Crystal, Case, Functional, Remark, Reactive adsorption energy from the gas (negative if exothermic) [eV]
adsorbed CF3 on unpassivated Si(100) with a p(2×2) buckled-dimer reconstruction, "coverage 0.85 per nm², reacted: split into CF2 (on Si) and F (on Si), 1 C-F bond opened", r2SCAN+rVV10, this method missed its lab check; other products may be lower, -4.14
benzaldehyde adsorbed on amorphous Si3N4 with 4.3 NH2 and 4.3 NH per nm², "coverage 0.86 per nm², reacted: its O on 1 Si, 1 of its C on 1 N, inserted into a surface bond, and in the surface 1 Si-N bond opened and 1 Si-N bond formed", rev-vdW-DF2//r2SCAN+rVV10, "not checked against measurements; one small patch, and a learned potential made the glass; the surface is metastable, as it has a lower form; other products may be lower", -1.25